formula  symmetry  case  method  remark  result
cubic Ga16Ru7Zr6  Fm-3m  neutral Ga vacancy, 32f position, fractional coordinates 0.12, 0.12, 0.12, gallium-rich environment  r2SCAN  ends as Ru on Ga's site beside a vacancy of Ru  defect formation energy 0.53 eV
2H-CuO2Y  P6_3/mmc  Cu-on-Y antisite  r2SCAN with HSE06 band edges  further charges may be stable  (2-/-) CTL above the VBM 2.06 eV; (2-/-) CTL below the CBM 1.88 eV; (4-/2-) CTL above the VBM 3.40 eV; (4-/2-) CTL below the CBM 0.54 eV
benitoite-type BaO9Si4  -  C incorporated on the O sublattice, Wyck. 6k, x/a = 0.4, y/b = 0.26, z/c = 0.25  r2SCAN with HSE06 band edges  further charges may be stable  number of unpaired electrons in the +4 charge state 0.00; number of unpaired electrons in the +3 charge state 1; number of unpaired electrons in the +2 charge state 0.00; number of unpaired electrons in the 0 charge state 2; number of unpaired electrons in the -1 charge state 1; number of unpaired electrons in the -2 charge state 0.00
cubic CdO  Fm-3m  electron self-trapping  r2SCAN  no self-trapped carrier was found  self-trapping energy 0.00 eV
Cd0.486Zn0.514Te  F-43m  random alloy  r2SCAN+rVV10  -  volume per atom 31.1 Å³ per atom
α-HgS  -  S-on-Hg antisite, growth conditions most conducive to defect formation  r2SCAN+rVV10 with HSE06 band edges  further charges may be stable  ΔHf (EF = E_VBM + Eg/2) 1.29 eV
triclinic B2Co2O5  P-1  (10-2)-oriented surface, outermost layer O, subsurface O and Co2B2O  r2SCAN+U  -  calculated electronic band gap of the surface 3.07 eV
monoclinic Ag2CdSe2SiTe2  C2  P incorporated on the Si sublattice, growth conditions most conducive to defect formation  r2SCAN+rVV10 with HSE06 band edges  further charges may be stable  ΔHf (EF = E_VBM + Eg/2) 1.06 eV
trigonal BaMg2Sb2  P-3m1  (0001)-oriented surface, outermost layer half a layer of Ba, subsurface Sb  r2SCAN+rVV10  The ionisation energy lies outside the usual range, so it may be wrong  surface formation energy 0.87 J/m²
tetragonal B2Rh5Sc2Zn  P4/mbm  (110)-oriented surface, outermost layer half a layer of Zn, subsurface ScRh2  r2SCAN  -  surface relaxation Δz of the outer Zn atoms (relative to the slab center, outward positive) -0.13 Å
wurtzite GaN  -  Cd incorporated on the Ga sublattice complexed with Ge incorporated on the Ga sublattice  HSE06  -  binding energy of the complex (EF at the VBM, positive = bound) 0.16 eV; binding energy of the complex (EF at midgap, positive = bound) 0.53 eV; binding energy of the complex (EF at the CBM, positive = bound) 0.53 eV; binding energy of the complex (neutral defects, positive = bound) 3.26 eV
TmRuGe  Pnma  (101) surface, ending in TmGe over Tm  r2SCAN  -  surface relaxation Δz of the outer Ge atoms (relative to the slab center, outward positive) -0.01 Å; surface relaxation Δz of the outer Tm atoms (relative to the slab center, outward positive) -0.13 Å